Calculated properties

V12MnGe3 (Pmmm) / r2SCAN / 44 component of the elastic stiffness tensor in Voigt notation: 78.2 GPa / 55 component of the elastic stiffness tensor in Voigt notation: 87.0 GPa / 66 component of the elastic stiffness tensor in Voigt notation: 83.2 GPa
C6H15N3OP2 (P-3) / r2SCAN+rVV10 / 11 component of the elastic stiffness tensor in Voigt notation: 25.3 GPa / 12 component of the elastic stiffness tensor in Voigt notation: 8.2 GPa / 13 component of the elastic stiffness tensor in Voigt notation: 7.8 GPa / 33 component of the elastic stiffness tensor in Voigt notation: 17.0 GPa / 44 component of the elastic stiffness tensor in Voigt notation: 6.5 GPa / 14 component of the elastic stiffness tensor in Voigt notation: -1.0 GPa
ScCu2Zn2Ga2 (C2/m) / r2SCAN / 11 component of the elastic stiffness tensor in Voigt notation: 168 GPa / 12 component of the elastic stiffness tensor in Voigt notation: 73.7 GPa / 13 component of the elastic stiffness tensor in Voigt notation: 69.8 GPa / 22 component of the elastic stiffness tensor in Voigt notation: 157 GPa / 23 component of the elastic stiffness tensor in Voigt notation: 73.7 GPa / 33 component of the elastic stiffness tensor in Voigt notation: 118 GPa
SrCoRhP2 (I-4m2) / r2SCAN / 11 component of the elastic stiffness tensor in Voigt notation: 185 GPa / 12 component of the elastic stiffness tensor in Voigt notation: 42.4 GPa / 13 component of the elastic stiffness tensor in Voigt notation: 57.2 GPa / 33 component of the elastic stiffness tensor in Voigt notation: 104 GPa / 44 component of the elastic stiffness tensor in Voigt notation: 33.7 GPa / 66 component of the elastic stiffness tensor in Voigt notation: 57.2 GPa
CaNbGe3 (P63/mmc) / r2SCAN / 11 component of the elastic stiffness tensor in Voigt notation: 171 GPa / 12 component of the elastic stiffness tensor in Voigt notation: 76.6 GPa / 13 component of the elastic stiffness tensor in Voigt notation: 51.9 GPa / 33 component of the elastic stiffness tensor in Voigt notation: 156 GPa / 44 component of the elastic stiffness tensor in Voigt notation: 51.5 GPa
Rb3TlO2 (Pmmn) / r2SCAN+rVV10 / 44 component of the elastic stiffness tensor in Voigt notation: 11.7 GPa / 55 component of the elastic stiffness tensor in Voigt notation: 6.5 GPa / 66 component of the elastic stiffness tensor in Voigt notation: 9.6 GPa
C5H4Br2CuN (P21/c) / r2SCAN+rVV10 / 44 component of the elastic stiffness tensor in Voigt notation: 5.7 GPa / 55 component of the elastic stiffness tensor in Voigt notation: 4.1 GPa / 66 component of the elastic stiffness tensor in Voigt notation: 3.2 GPa / 15 component of the elastic stiffness tensor in Voigt notation: 0.4 GPa / 25 component of the elastic stiffness tensor in Voigt notation: 0.3 GPa / 35 component of the elastic stiffness tensor in Voigt notation: -1.4 GPa
Mg3CoRh2Sn3 (P-62m) / r2SCAN / 11 component of the elastic stiffness tensor in Voigt notation: 181 GPa / 12 component of the elastic stiffness tensor in Voigt notation: 95.2 GPa / 13 component of the elastic stiffness tensor in Voigt notation: 70.6 GPa / 33 component of the elastic stiffness tensor in Voigt notation: 124 GPa / 44 component of the elastic stiffness tensor in Voigt notation: 54.0 GPa
AuSb2H4F16 (P-1) / r2SCAN+rVV10 / 24 component of the elastic stiffness tensor in Voigt notation: 0.2 GPa / 25 component of the elastic stiffness tensor in Voigt notation: 2.0 GPa / 26 component of the elastic stiffness tensor in Voigt notation: -2.3 GPa / 34 component of the elastic stiffness tensor in Voigt notation: 0.6 GPa / 35 component of the elastic stiffness tensor in Voigt notation: 4.8 GPa / 36 component of the elastic stiffness tensor in Voigt notation: 1.2 GPa
RhNbO4 (I41md) / r2SCAN / 11 component of the elastic stiffness tensor in Voigt notation: 497 GPa / 12 component of the elastic stiffness tensor in Voigt notation: 32.8 GPa / 13 component of the elastic stiffness tensor in Voigt notation: 184 GPa / 33 component of the elastic stiffness tensor in Voigt notation: 365 GPa / 44 component of the elastic stiffness tensor in Voigt notation: 90.5 GPa / 66 component of the elastic stiffness tensor in Voigt notation: 31.2 GPa
Ca2NiAu3Ga4 (P-4m2) / r2SCAN / 11 component of the elastic stiffness tensor in Voigt notation: 109 GPa / 12 component of the elastic stiffness tensor in Voigt notation: 62.4 GPa / 13 component of the elastic stiffness tensor in Voigt notation: 82.2 GPa / 33 component of the elastic stiffness tensor in Voigt notation: 133 GPa / 44 component of the elastic stiffness tensor in Voigt notation: 25.3 GPa / 66 component of the elastic stiffness tensor in Voigt notation: 22.5 GPa
La3Pt2Ag2Ge4 (Immm) / r2SCAN / 44 component of the elastic stiffness tensor in Voigt notation: 33.4 GPa / 55 component of the elastic stiffness tensor in Voigt notation: 41.1 GPa / 66 component of the elastic stiffness tensor in Voigt notation: 39.4 GPa